Simulation summary

HSE06-D3(BJ)//r²SCAN+rVV10 gives the reaction O-Zr(MeCp)2(OMe)* + NH3 → O-Zr(MeCp)2(NH2)* + MeOH (co-reactant's ligand exchange; following O-H* + Zr(MeCp)2Me(OMe) → O-Zr(MeCp)2(OMe)* + CH4; the grafted Zr is bonded to one O of the surface) on α-cristobalite SiO2(101) slab with 4.9 single Si–OH groups per square nanometer of surface (1.63 nm² cell) (remark: r2SCAN+rVV10 missed its lab check on barriers) a forward barrier from the adsorbed state of 0.68 eV, a relative energy of the TS (separated reactants = 0) of 0.16 eV, a ΔE‡_rev (from an intermediate) of 0.52 eV and an overall activation energy (maximum energy increase from any state to any later state, including desorption) of 1.24 eV.

r²SCAN+rVV10 gives the etch step (*N)2SiF2 + HF(g) → (*N)SiF3 + *NH (HF breaking the Si-N back bond; once the site has reacted with 1 HF; the site also has a dative bond to *NH2) on (0001) surface of β-Si3N4 with 6.0 NH2 nm⁻² and 6.0 NH nm⁻² (1.50 nm² cell) (remark: this method missed its lab check on barriers; a higher saddle may lie on the way) an activation energy E_a, referenced to the adsorbed state of 1.11 eV, a transition-state energy vs. reactants at infinite separation of 0.22 eV and a backward reaction barrier of 1.25 eV.

HSE06-D3(BJ)//r²SCAN+rVV10 predicts that the etch step (*Ge)SiHF2 → *GeH + SiF2(g) (SiF2 leaving) on slab of Ge(111) whose top-layer atoms are each capped with one H (1.25 nm² cell) (remark: r2SCAN+rVV10 missed its lab check on barriers) has a reaction barrier of 2.47 eV.

HSE06-D3(BJ)//r²SCAN+rVV10 gives the reaction N-H* + ZrCp(NMe2)3 → N-Zr(C5H5)(NMe2)2* + HNMe2 (first ligand exchange) on 2×1-reconstructed silicon (100) surface with each dimer capped by one NH2 and one H, every NH2 at the same end along the row (1.18 nm² cell) (remark: r2SCAN+rVV10 missed its lab check on barriers) a forward barrier from the adsorbed state of 0.48 eV, a relative energy of the TS (separated reactants = 0) of -0.33 eV, a reverse activation energy relative to the adsorbed products of 0.59 eV and an overall activation energy (maximum energy increase from any state to any later state, including desorption) of 0.48 eV.